First-principles data

When the (001) surface of monoclinic Ti4C2O (space group C2/m) (film 13.9 angstroms in thickness) is calculated with MACE-MPA-0 (machine-learned potential), the surface energy per unit area is 2.2 J m-2.

We ran HSE06 on the (110) surface of Be2SeTe (space group I-42d) (7.6 Å film) and found that its calculated Eg^dir is 3.398 eV.

We ran LDA on the (001) surface of orthorhombic ZrCoSi (space group Pnma) (film 17.6 angstroms in thickness) and found that its work function Φ is 3.7 eV.

When the (010) surface of orthorhombic In4PAs3 (space group Pmn2_1) (film 17.1 angstroms in thickness) is calculated with PBEsol, the calculated band gap is 0.5 eV.